Simulation summary

compound; space group; system; theory; result
Cd1 Se1 Te4 Zn4; Imm2; fluorine replacing selenium (FSe); r2SCAN+rVV10 with HSE06 band edges; "charge-state transition level (+/-) referenced to the VBM 1.13 eV; charge-state transition level (+/-) under the CBM 0.90 eV"
scheelite-type lanthanum orthoarsenate; -; (112)-oriented surface, O-terminated, with O, O and O beneath, from the bulk band edges; HSE; CBM depth below vacuum 2.0 eV
ekanite (Ca₂ThSi₈O₂₀); -; fluorine replacing oxygen (FO), Wyckoff 16k, (x, y, z) = (0.11, 0.26, 0.92), lowest defect E_f over the allowed chemical potential range; r2SCAN with HSE06 band edges; "defect formation energy at the valence band maximum (q = +1) -3.17 eV; defect formation energy at the valence band maximum (q = 0) 2.40 eV; defect formation energy at the valence band maximum (q = -1) 7.19 eV"
alpha-molybdenum monoboride; -; dilute barium replacing molybdenum (BaMo); r²SCAN; "heat of solution ΔH_sol at the solubility limit 8.76 eV; solute misfit volume 14.7 Å³ per solute atom"